DFT results

crystal & case & theory & remark & initial-state Zn 1s binding-energy shift (relative to its element's mean in the defect-free film) [eV] & initial-state Zn 1s binding-energy shift (relative to the same atom without the defect) [eV] \\
\hline
amorphous InGaZnO$_{4}$ (a-InGaZnO$_{4}$) & Zn atom (bonded to 4 O; 2.43 Å from the defect) at interstitial H (charge +1; as a hydroxyl; nearest metals Zn at 2.4 Å, In at 2.7 Å, In at 2.9 Å, Zn at 2.9 Å and In at 2.9 Å) & DFT-r2SCAN & not checked against measurements; a learned potential made the glass; includes a lasting rearrangement of the glass; without the cell's charged background, about 0.2 eV higher per unit of positive charge; with the core hole its sign may differ & -0.16 & -0.04 \\
amorphous phase of In-Ga-Zn-O with 1:3:6 cation stoichiometry & Zn atom (bonded to 3 O and 1 H; to 3 O without the defect; 1.91 Å from the defect) at interstitial H (charge -1; as H on metal; nearest metals Ga at 1.6 Å, Zn at 1.9 Å, Zn at 2.6 Å, Ga at 2.7 Å and Ga at 3.1 Å) & DFT-r2SCAN & not checked against measurements; a learned potential made the glass; usually not the lowest form at this charge; without the cell's charged background, about 0.2 eV higher per unit of positive charge; with the core hole its sign may differ & 0.17 & -0.11 \\
amorphous phase of In-Ga-Zn-O with 2:1:2 cation stoichiometry & Zn atom (bonded to 4 O; to 5 O without the defect; 2.94 Å from the defect) at interstitial H (charge -1; as H on metal; nearest metals Ga at 1.6 Å, Ga at 2.1 Å, Zn at 2.9 Å, Ga at 3.2 Å and Ga at 3.2 Å) & DFT-r2SCAN & not checked against measurements; a learned potential made the glass; usually not the lowest form at this charge; without the cell's charged background, about 0.2 eV higher per unit of positive charge; with the core hole its sign may differ & -0.33 & -0.03 \\
amorphous phase of In-Ga-Zn-O with 1:1:2 cation stoichiometry & Zn atom (bonded to 4 O; 3.50 Å from the defect) at an O vacancy (charge +2; the missing O was bonded to 3 In and 1 Zn; nearest metals In at 2.1 Å, In at 2.2 Å, Zn at 2.4 Å, In at 2.8 Å and Zn at 3.5 Å) & DFT-r2SCAN & not checked against measurements; a learned potential made the glass; includes a lasting rearrangement of the glass; without the cell's charged background, about 0.2 eV higher per unit of positive charge; with the core hole its sign may differ & 0.53 & -0.27 \\
amorphous phase of In-Ga-Zn-O with 4:2:3 cation stoichiometry & Zn atom (neighbours O at 1.85, 1.87 and 1.91 Å; nearest metal In at 3.01 Å; 2.28 Å from the defect) at an O vacancy (charge +2; the missing O was bonded to 1 In, 1 Ga and 2 Zn; nearest metals Zn at 2.3 Å, Zn at 2.3 Å, Ga at 2.9 Å, Ga at 3.2 Å and In at 3.7 Å) & DFT-r2SCAN & not checked against measurements; a learned potential made the glass; includes a lasting rearrangement of the glass; without the cell's charged background, about 0.2 eV higher per unit of positive charge; with the core hole its sign may differ & 0.81 & 0.73 \\
amorphous Ga-Zn mixed oxide with a molar Ga-to-Zn ratio of 1:2 & Zn atom (bonded to 5 O; to 4 O without the defect; 3.21 Å from the defect) at interstitial H (charge -1; as a hydroxyl; nearest metals Ga at 2.3 Å, Ga at 2.5 Å, Ga at 2.6 Å, Zn at 3.1 Å and Zn at 3.1 Å) & DFT-r2SCAN & not checked against measurements; a learned potential made the glass; metals trap two of the electrons, and in HSE06 such forms are almost never as stable as charge +1; without the cell's charged background, about 0.2 eV higher per unit of positive charge; with the core hole its sign may differ & 0.21 & -0.08 \\
amorphous In-Ga-Zn oxide (In:Ga:Zn = 5:1:6) & Zn atom (bonded to 4 O; to 5 O without the defect; 3.64 Å from the defect) at interstitial H (charge -1; as H on metal; nearest metals Zn at 1.6 Å, Zn at 1.7 Å, In at 2.7 Å, In at 3.4 Å and Ga at 3.6 Å) & DFT-r2SCAN & not checked against measurements; a learned potential made the glass; usually not the lowest form at this charge; includes a lasting rearrangement of the glass; without the cell's charged background, about 0.2 eV higher per unit of positive charge; with the core hole its sign may differ & 0.39 & 0.09 \\
amorphous phase of In-Ga-Zn-O with 3:1:1 cation stoichiometry & Zn atom (bonded to 4 O; 3.74 Å from the defect) at an O vacancy holding one H (charge -1; as H on metal; the missing O was bonded to 3 In and 1 Ga; nearest metals Ga at 1.7 Å, In at 2.4 Å, In at 2.6 Å, In at 2.9 Å and In at 3.4 Å) & DFT-r2SCAN & not checked against measurements; a learned potential made the glass; it may ionize in a larger cell; metals trap two of the electrons, and in HSE06 such forms are almost never as stable as charge +1; includes a lasting rearrangement of the glass; without the cell's charged background, about 0.2 eV higher per unit of positive charge; with the core hole its sign may differ & -0.20 & -0.08 \\
amorphous phase of In-Ga-Zn-O with 2:1:3 cation stoichiometry & Zn atom (bonded to 3 O and 1 H; to 4 O without the defect; 1.81 Å from the defect) at an O vacancy holding one H (charge -1; as H on metal; the missing O was bonded to 1 In, 1 Ga and 2 Zn; nearest metals In at 1.9 Å, Ga at 1.9 Å, Zn at 2.4 Å, Zn at 2.4 Å and Zn at 3.4 Å) & DFT-r2SCAN & not checked against measurements; a learned potential made the glass; it may ionize in a larger cell; metals trap two of the electrons, and in HSE06 such forms are almost never as stable as charge +1; without the cell's charged background, about 0.2 eV higher per unit of positive charge; with the core hole its sign may differ & 0.63 & 0.66 \\
amorphous In-Zn mixed oxide with a molar In-to-Zn ratio of 1:2 & Zn atom (bonded to 5 O; 3.34 Å from the defect) at an O vacancy holding one H (charge -1; as H on metal; the missing O was bonded to 2 In and 2 Zn; nearest metals Zn at 1.9 Å, Zn at 2.0 Å, In at 2.2 Å, In at 2.4 Å and Zn at 3.3 Å) & DFT-r2SCAN & not checked against measurements; a learned potential made the glass; it may ionize in a larger cell; metals trap two of the electrons, and in HSE06 such forms are almost never as stable as charge +1; without the cell's charged background, about 0.2 eV higher per unit of positive charge; with the core hole its sign may differ & 0.00 & 0.11 \\
amorphous Ga-Zn oxide (Ga:Zn = 1:1) & Zn atom (bonded to 4 O; 3.23 Å from the defect) at an O vacancy holding one H (charge -1; as H on metal; the missing O was bonded to 2 Ga and 1 Zn; nearest metals Ga at 1.9 Å, Zn at 1.9 Å, Ga at 2.4 Å, Zn at 3.2 Å and Ga at 3.3 Å) & DFT-r2SCAN & not checked against measurements; a learned potential made the glass; metals trap two of the electrons, and in HSE06 such forms are almost never as stable as charge +1; without the cell's charged background, about 0.2 eV higher per unit of positive charge; with the core hole its sign may differ & 0.43 & -0.11 \\
amorphous Ga-Zn mixed oxide with a molar Ga-to-Zn ratio of 1:5 & Zn atom (bonded to 4 O; 3.98 Å from the defect) at an O vacancy holding one H (charge +1; as H on metal; the missing O was bonded to 4 Zn; nearest metals Zn at 1.7 Å, Zn at 2.1 Å, Zn at 2.7 Å, Zn at 2.7 Å and Ga at 3.2 Å) & DFT-r2SCAN & not checked against measurements; a learned potential made the glass; without the cell's charged background, about 0.2 eV higher per unit of positive charge; with the core hole its sign may differ & 0.10 & -0.11 \\
amorphous In-Zn mixed oxide with a molar In-to-Zn ratio of 1:3 & Zn atom (bonded to 4 O; 2.64 Å from the defect) at an O vacancy (charge +2; the missing O was bonded to 4 Zn; nearest metals Zn at 2.4 Å, Zn at 2.5 Å, Zn at 2.6 Å, Zn at 2.6 Å and Zn at 3.3 Å) & DFT-r2SCAN & not checked against measurements; a learned potential made the glass; includes a lasting rearrangement of the glass; without the cell's charged background, about 0.2 eV higher per unit of positive charge; with the core hole its sign may differ & -0.48 & -0.11 \\
amorphous In-Zn mixed oxide with a molar In-to-Zn ratio of 1:5 & Zn atom (bonded to 4 O; 3.45 Å from the defect) at interstitial H (charge +1; as a hydroxyl; nearest metals Zn at 2.5 Å, Zn at 2.5 Å, Zn at 2.5 Å, Zn at 2.6 Å and Zn at 2.7 Å) & DFT-r2SCAN & not checked against measurements; a learned potential made the glass; without the cell's charged background, about 0.2 eV higher per unit of positive charge; with the core hole its sign may differ & 0.22 & 0.04 \\
amorphous phase of In-Ga-Zn-O with 1:1:4 cation stoichiometry & Zn atom (bonded to 4 O; 2.23 Å from the defect) at interstitial H (charge -1; as a hydroxyl; nearest metals Zn at 2.2 Å, Zn at 2.7 Å, In at 2.7 Å, Zn at 2.7 Å and Zn at 2.8 Å) & DFT-r2SCAN & not checked against measurements; a learned potential made the glass; it may ionize in a larger cell; metals trap two of the electrons, and in HSE06 such forms are almost never as stable as charge +1; without the cell's charged background, about 0.2 eV higher per unit of positive charge; with the core hole its sign may differ & 0.21 & 0.29 \\
amorphous In-Zn mixed oxide with a molar In-to-Zn ratio of 2:1 & Zn atom (bonded to 4 O; 3.42 Å from the defect) at an O vacancy (charge 0; the missing O was bonded to 3 In; nearest metals In at 1.4 Å, In at 2.1 Å, In at 2.4 Å, In at 3.3 Å and In at 3.3 Å) & DFT-r2SCAN & not checked against measurements; a learned potential made the glass; with the core hole its sign may differ & -0.15 & -0.01 \\